Compound	System	Method	Remark	Result
amorphous InGaZnO4 of low density (5.24 g/cm³)	O atom (bonded to 3 In and 1 Zn; 2.74 Å from the defect) at an O vacancy holding one H (charge -1; as H on metal; the missing O was bonded to 2 In and 2 Zn; nearest metals In at 1.7 Å, Zn at 1.8 Å, In at 2.1 Å, Zn at 2.3 Å and Ga at 3.4 Å)	r2SCAN	such values missed their lab check; a learned potential made the glass; it may ionize in a larger cell; metals trap two of the electrons, and in HSE06 such forms are almost never as stable as charge +1	quadrupole coupling C_Q of ¹⁷O 1.87 MHz; field-gradient asymmetry η 0.83
H–Ta pair (neutral atoms, isolated)	lowest electronic state found, spin-unrestricted	scalar-relativistic Hartree-Fock	unlike r2SCAN's	net number of unpaired spins (0.45 Å apart) 6; net number of unpaired spins (0.5 Å apart) 6; net number of unpaired spins (0.6 Å apart) 4; net number of unpaired spins (0.9 Å apart) 2
bond scission of adsorbed CH3CH that gives CH3* and CH* on the Si-terminated (110) surface of Mo5Si3	-	optB88-vdW//rev-vdW-DF2	the same calculation in rev-vdW-DF2 missed its lab check	activation barrier from the adsorbed reactant 1.69 eV
the reaction RuCl(CO)3* → RuCl(CO)2* + CO* on Al-terminated RuAl(100)	-	harmonic transition-state theory on optB88-vdW//rev-vdW-DF2	the same calculation in rev-vdW-DF2 missed its lab check on barriers; the saddle has no imaginary mode on a rigid slab	log10 of the forward rate constant in s⁻¹ (200 °C) 7.2; log10 of the forward rate constant in s⁻¹ (300 °C) 8.2; log10 of the forward rate constant in s⁻¹ (400 °C) 8.9; log10 of the backward rate constant in s⁻¹ (300 °C, per site at unit coverages) 5.4
Cl2 adsorbed on hydroxylated anatase TiO2(001), with 4.7 terminal OH per nm²	coverage 0.78 per nm², intact	rev-vdW-DF2//r2SCAN+rVV10	not checked against measurements; the real surface's reconstruction is left out	adsorption energy (negative if bound) -0.30 eV
zinc blende indium phosphide	defect pair of H in an interstitial position and a vacancy on the P sublattice, in its lowest form at each charge	DD-r2SCAN	-	relaxation volume (charge 0) -14.9 Å³; slope of the formation energy with tensile biaxial strain in the (001) plane (charge 0, minimum over orientations) -9 meV/%; slope of the formation energy with tensile biaxial strain in the (001) plane (charge 0, maximum over orientations) 198 meV/%; slope of the formation energy with tensile strain under uniaxial stress along [110] (charge 0, minimum over orientations) -4 meV/%; slope of the formation energy with tensile strain under uniaxial stress along [110] (charge 0, maximum over orientations) 111 meV/%
amorphous HfO2 film surface with an areal OH density of 6.7/nm²	reaction C6H6N* + H* → aniline at a full inhibitor layer of aniline (bound by aniline + OH* → C6H6N* + H2O; 4.2 per nm²), 1.19 nm² cell	transition-state theory on rev-vdW-DF2//r2SCAN+rVV10	r2SCAN+rVV10 missed its lab check on layers' densities and losses; a higher saddle may lie on the way; an unconfirmed saddle; one patch of a glass that a learned potential made; other bonds change too; the loss may only thin the layer; with estimated vibrations	log10 of the net rate per site in s⁻¹, ignoring competing reactions (150 °C) 4.3; log10 of the net rate per site in s⁻¹, ignoring competing reactions (250 °C) 6.7; log10 of the net rate per site in s⁻¹, ignoring competing reactions (350 °C) 8.0; log10 of the net rate per site in s⁻¹, ignoring competing reactions (450 °C) 8.8
baddeleyite (zirconia)	Ru in an interstitial position, in the lowest form on its migration path	HSE06	a rival form or path lies close; the supercell may bias an open shell's anisotropy; not checked against measurements	lowest principal value of the elastic dipole (positive if it expands the crystal) (charge +1, Fermi level at the valence band top) 3.9 eV; middle principal value of the elastic dipole (positive if it expands the crystal) (charge +1, Fermi level at the valence band top) 11.0 eV; highest principal value of the elastic dipole (positive if it expands the crystal) (charge +1, Fermi level at the valence band top) 16.3 eV
a-In–Ga–Zn–O with cation ratio In:Ga:Zn = 4:1:1	In atom (bonded to 6 O; to 5 O without the defect; 3.80 Å from the defect) at an O vacancy (charge +2; the missing O was bonded to 2 In, 1 Ga and 1 Zn; nearest metals Ga at 2.3 Å, In at 2.3 Å, In at 2.5 Å, Zn at 2.7 Å and In at 3.6 Å)	r2SCAN	such values missed their lab check, which had only other elements; a learned potential made the glass; includes a lasting rearrangement of the glass; the sign means little, as η is near 1	quadrupole coupling C_Q of ¹¹⁵In 137 MHz; field-gradient asymmetry η 0.97
interstitial oxygen impurity just beneath the (111) face of platinum	2.1 O atoms/nm², most stable site up to 2.15 Å deep	rev-vdW-DF2	this method missed its lab check on pure metals	absorption energy (O taken from gaseous H2O minus H2, negative if exothermic) 3.71 eV; energy relative to O on the surface 2.64 eV
clean Si(001)-2×1	reaction Si2H6(g) → Si2H5* + H* (dissociative adsorption; Si2H5 goes to the C atom and H to the Si atom) at the two atoms of one dimer (bare Si and bare C), 2.36 nm² cell	transition-state theory on r2SCAN+rVV10	this method missed its lab check on barriers	log10 of the rate of crossing the barrier in s⁻¹ (from the gas at 1 Torr, per free site, 400 °C) 3.9; log10 of the rate of crossing the barrier in s⁻¹ (from the gas at 1 Torr, per free site, 600 °C) 3.4; log10 of the rate of crossing the barrier in s⁻¹ (from the gas at 1 Torr, per free site, 800 °C) 3.2; log10 of the rate of crossing the barrier in s⁻¹ (from the gas at 1 Torr, per free site, 1000 °C) 3.1; log10 of the rate constant of crossing the barrier in s⁻¹ (from the adsorbed state, 400 °C) 11.5; log10 of the rate constant of crossing the barrier in s⁻¹ (from the adsorbed state, 600 °C) 11.6
SiI* → I* + Si* on the Si-terminated (110) surface of Mo3Si	-	rev-vdW-DF2	not checked against measurements	reaction energy (each species adsorbed separately) -0.41 eV